DFT results

r²SCAN run on RuPt3 (space group P4/nmm), at 5 GPa finished: calculated electronic band gap = 0.00 eV
HSE06 run on orthorhombic Be3Mg2Se4Te (space group Imm2, orthorhombic) finished: calculated electronic band gap = 2.35 eV
r²SCAN run on WNb5Al2 (space group P-4m2), on the lattice of WMo5Al2 finished: calculated electronic band gap = 0.00 eV
PBEsol+DMFT run on tetragonal BrCa2CrO3 (space group P4/nmm, tetragonal) (remark: not the ground state) finished: calculated electronic band gap = 2.33 eV
PBE0 run on trigonal Mg2S3Sn (space group P3m1, trigonal) finished: calculated electronic band gap = 2.34 eV
HSE06 run on cubic BCaPd3 (space group Pm-3m, cubic) finished: calculated electronic band gap = 0.00 eV
LDA (VWN) run on tetragonal Al2Cu2Hf2IrPt (space group P-4m2, tetragonal) finished: calculated electronic band gap = 0.00 eV
r2SCAN+rVV10 run on monoclinic Hf2S5SeZr (space group Cm, monoclinic) finished: calculated electronic band gap = 1.17 eV